Computed values

wurtzite AlN (space group P63mc), Ru on Al's site, charge -2, 3 unpaired electrons, no free-carrier scattering, 1e20 defects/cm³, averaged over directions by HSE06 (partly with r2SCAN force constants) + T-matrix and Boltzmann transport (remark: the same calculation in r2SCAN missed its lab check on dopants that give free carriers; the defect's scattering is probably a little low; leaves out scattering by the defect's spin or reorientation) -> thermal conductivity (lattice part, 200 K) 145 W/m·K, thermal conductivity (lattice part, 400 K) 90.7 W/m·K, thermal conductivity (lattice part, 600 K) 68.2 W/m·K
cubic BP, H incorporated on the P sublattice (HP), q = -1, spin 1/2, with off-center relaxation of H, defects at 1×10²⁶ m⁻³, phonon-electron scattering omitted by r2SCAN + T-matrix and Boltzmann transport (remark: this method missed its lab check on dopants that give free carriers; leaves out scattering by the defect's spin or reorientation) -> thermal conductivity (lattice part, 200 K) 249 W/m·K, thermal conductivity (lattice part, 400 K) 126 W/m·K, thermal conductivity (lattice part, 600 K) 92.9 W/m·K